Simulation summary

Formula; Symmetry; System; Functional; Remark; Result
Mg₂Au₃AgHg₃; Cm; -; MACE-MPA-0 (machine-learned potential); -; "shear modulus (VRH average) 12.80 GPa; Young's modulus E in the Hill approximation 36.02 GPa; highest Gamma-point phonon wavenumber of the calculated cell 191.9 cm^-1; Poisson's ratio (Hill) 0.408; polycrystalline P-wave velocity 2.539 km s⁻¹; aggregate shear-wave velocity VS 1.003 km s⁻¹"
Nb₂Co₃Sn; P6₃/mmc; (101̄0) facet, 4.3 Å film; HSE06; doubtful; spin polarisation of the electronic states near the Fermi level 19.97 %
RhPt₂In₄; C2/m; -; vdW-DF2; -; electronic density of states near the Fermi level (within about 0.4 eV) 0.482 states/eV per atom
RaAgPoF; P4/nmm; (100) surface, 7.0 Å film; r2SCAN; -; γ_surf 0.4 J m⁻²
Ag₂RhBr₆; P3̄1m; free-standing 2D crystal, 2 layers; LDA; -; electronic density of states near the Fermi level (within about 0.2 eV) 1.013 states/eV per atom
RhSbS₃; P2₁/m; -; rVV10; -; atomic volume 21 A^3/atom
Pd₂AgCu₃; P4/mmm; -; r2SCAN; -; E_form -0.1 eV/atom
LaIn₂Sn; P4/mmm; Cd substitutional on In (Cd_{In}), 1 in 16; r2SCAN; -; "cell length a 4.710 angstrom; c-axis lattice parameter 4.917 angstrom; average bond length at the dopant site (12 nearest neighbors) 3.364 angstrom; relative change in volume per atom -0.179 %"
Ni₃CuSn₃; Cm; (010) facet, 4.0 Å film; HSE06; -; electronic density of states near the Fermi level (within about 0.2 eV) 0.459 states/eV per atom
YAgAl₄Ge₂; R3̄m; Pb substitutional on Ag (Pb_{Ag}), 1 in 4; r2SCAN; -; ΔE_sub 2.6 eV
RbHS; P21/m; -; HLE17; -; calculated electronic band gap 4.5 eV
Ca2AgCu2; C2/c; -; HSE06; -; electronic density of states near the Fermi level (within about 0.2 eV) 0.346 states/eV per atom